DFT results

## CoAgSi₂ in Pmn2₁, constrained to the CoAgGe₂ lattice
DFT-PBE results
D(E) averaged from about 0.2 eV below to about 0.2 eV above E_F: 0.443 states/eV per atom

## NbWS4 in Cm, +2.4% biaxial strain in the (100) plane, other dimensions held
GFN1-xTB (tight binding) results
D(E) averaged from about 0.2 eV below to about 0.2 eV above E_F: 0.819 states/eV per atom
strain energy per atom: 11.20 meV per atom
⟨σ_∥⟩ (tension positive): 4.050 GPa

## Hg2SSe in Amm2, on the lattice of Pb2SSe
r2SCAN+rVV10 results
remark: doubtful
D(E) averaged from about 0.2 eV below to about 0.2 eV above E_F: 0.147 states/eV per atom

## Mo₃Ag in Pm3̄n
LDA (VWN) results
D(E) averaged from about 0.2 eV below to about 0.2 eV above E_F: 0.750 states/eV per atom

## NbMoN₂ in P3̄m1
DFT (r2SCAN) results
D(E) averaged from about 0.2 eV below to about 0.2 eV above E_F: 0.390 states/eV per atom

## NiAs-type CrAs
DFT-PBE results
D(E) averaged from about 0.2 eV below to about 0.2 eV above E_F: 0.552 states/eV per atom
mean magnitude of the group velocity on the Fermi surface: 4.470 10⁵ m/s
spin polarisation near the Fermi level: 26.39 %
maximum local spin moment: 2.880 μB
measured: CrAs (MnP type, Pnma): ordered moment = 1.67 μB (for Cr, double-helix order)

## BaSb₂ in P2₁/m, -1.5% uniaxial deformation along [010]
DFT-PBEsol results
remark: doubtful
D(E) averaged from about 0.2 eV below to about 0.2 eV above E_F: 0.138 states/eV per atom

## Sn3Si5 in P3m1
SCAN results
D(E) averaged from about 0.2 eV below to about 0.2 eV above E_F: 0.041 states/eV per atom

## Sc4RuZnGa2 in R-3m, -2.25% uniaxial strain along [0001]
MS2 results
D(E) averaged from about 0.2 eV below to about 0.2 eV above E_F: 0.450 states/eV per atom

## CoFe in Pm-3m
DFT-PBE results
D(E) averaged from about 0.2 eV below to about 0.2 eV above E_F: 0.693 states/eV per atom
spin polarisation near the Fermi level: -57.57 %
maximum local spin moment: 2.793 μB
measured: ordered moment = 3 μB (CuZn type, for Fe, ordered state)

## CSi₇ in R3, -0.5% uniaxial deformation along [112̄0]
DFT-PBEsol results
D(E) averaged from about 0.2 eV below to about 0.2 eV above E_F: 0.145 states/eV per atom
strain energy per atom: 0.199 meV per atom
tension-positive uniaxial stress: -0.809 GPa

## PtCu in Amm2
DFT (r2SCAN) results
D(E) averaged from about 0.2 eV below to about 0.2 eV above E_F: 0.719 states/eV per atom
mean magnitude of the group velocity on the Fermi surface: 5.032 10⁵ m/s

## TiTaAl6 in Cmmm
DFT-PBE results
D(E) averaged from about 0.2 eV below to about 0.2 eV above E_F: 0.283 states/eV per atom

## SrAg₂BiP in I4mm, constrained to the SrPd₂BiP lattice
DFT-PBEsol results
D(E) averaged from about 0.2 eV below to about 0.2 eV above E_F: 0.353 states/eV per atom

## Sr2RuZrO6 in P4/mmm, at 8 GPa
LAK results
D(E) averaged from about 0.2 eV below to about 0.2 eV above E_F: 0.200 states/eV per atom
spin polarisation near the Fermi level: -87.23 %
maximum local spin moment: 1.603 μB

## TaAs in P6₃mc
DFT-PBE results
D(E) averaged from about 0.2 eV below to about 0.2 eV above E_F: 1.150 states/eV per atom
mean magnitude of the group velocity on the Fermi surface: 3.975 10⁵ m/s

## HfZr in P-6m2, -1.5% biaxial strain in the (0001) plane
DFT (r2SCAN) results
D(E) averaged from about 0.2 eV below to about 0.2 eV above E_F: 0.760 states/eV per atom
⟨σ_∥⟩ (tension positive): -3.041 GPa

## NiFe in P6̄m2
DFT-PBEsol results
D(E) averaged from about 0.2 eV below to about 0.2 eV above E_F: 0.931 states/eV per atom
mean magnitude of the group velocity on the Fermi surface: 3.275 10⁵ m/s
spin polarisation near the Fermi level: -43.57 %
maximum local spin moment: 2.375 μB
measured: Fe0.5Ni0.5 (alloy, Fm-3m): ordered moment = 2.54 μB (single crystal, for Fe, 300 K, disordered, neutron scattering)

## MnRhLi2 in Fm-3m, at 3 GPa
LDA (VWN) results
D(E) averaged from about 0.2 eV below to about 0.2 eV above E_F: 0.367 states/eV per atom
mean magnitude of the group velocity on the Fermi surface: 4.907 10⁵ m/s
spin polarisation near the Fermi level: -16.43 %
maximum local spin moment: 3.885 μB

## AgAuCu₃Al₅ in Cm, -3% biaxial strain parallel to (100), zero out-of-plane strain
DFT-PBE results
D(E) averaged from about 0.2 eV below to about 0.2 eV above E_F: 0.215 states/eV per atom
⟨σ_∥⟩ (tension positive): -8.775 GPa

## W₂MoN₃ in Amm2, biaxial ε_∥ = +3%, (010) plane
DFT-PBE results
D(E) averaged from about 0.2 eV below to about 0.2 eV above E_F: 0.590 states/eV per atom
⟨σ_∥⟩ (tension positive): 20.00 GPa

## B2 RuZr in Pm-3m
revPBE results
D(E) averaged from about 0.2 eV below to about 0.2 eV above E_F: 0.304 states/eV per atom
mean magnitude of the group velocity on the Fermi surface: 5.873 10⁵ m/s

## Sn₂Si₂CGe₃ in R3m
DFT-PBEsol results
D(E) averaged from about 0.2 eV below to about 0.2 eV above E_F: 0.243 states/eV per atom

## CoNiGeSi in Pmc21, -1.5% uniaxial strain along [100]
DFT-PBE results
D(E) averaged from about 0.2 eV below to about 0.2 eV above E_F: 0.371 states/eV per atom
strain energy per atom: 0.395 meV per atom
tension-positive uniaxial stress: -0.811 GPa

## PdCoOTe in R3m
DFT-PBE results
D(E) averaged from about 0.2 eV below to about 0.2 eV above E_F: 0.617 states/eV per atom
mean magnitude of the group velocity on the Fermi surface: 3.376 10⁵ m/s
spin polarisation near the Fermi level: -29.56 %
maximum local spin moment: 1.924 μB

## YScB₂N₄ in P4/mmm
DFT-PBEsol results
D(E) averaged from about 0.2 eV below to about 0.2 eV above E_F: 0.251 states/eV per atom

## MnCoAs in P4/nmm, +2% biaxial strain parallel to (001), zero out-of-plane strain
DFT-PBEsol results
remark: doubtful
D(E) averaged from about 0.2 eV below to about 0.2 eV above E_F: 0.358 states/eV per atom
spin polarisation near the Fermi level: -16.79 %
strain energy per atom: 10.10 meV per atom

## VTaC2 in R-3m, +3% biaxial strain in the (10-10) plane, other dimensions held
DFT-PBE results
D(E) averaged from about 0.2 eV below to about 0.2 eV above E_F: 0.460 states/eV per atom
mean magnitude of the group velocity on the Fermi surface: 4.384 10⁵ m/s
⟨σ_∥⟩ (tension positive): 19.29 GPa

## AlPSe₂Te₂, nanosheet
optB88-vdW results
D(E) averaged from about 0.2 eV below to about 0.2 eV above E_F: 0.396 states/eV per atom

## Bi₂TiAlO₆ in P4/mmm
DFT-PBE results
D(E) averaged from about 0.2 eV below to about 0.2 eV above E_F: 0.310 states/eV per atom

## ZrSnSe₄ in P2/m, biaxial ε_∥ = +3%, (100) plane
DFT (LDA) results
remark: doubtful: the k-mesh, or the interpolation on it, may be too coarse
D(E) averaged from about 0.2 eV below to about 0.2 eV above E_F: 0.261 states/eV per atom

## CsCl-type AuZn
DFT-PBEsol results
D(E) averaged from about 0.2 eV below to about 0.2 eV above E_F: 0.238 states/eV per atom
mean magnitude of the group velocity on the Fermi surface: 14.54 10⁵ m/s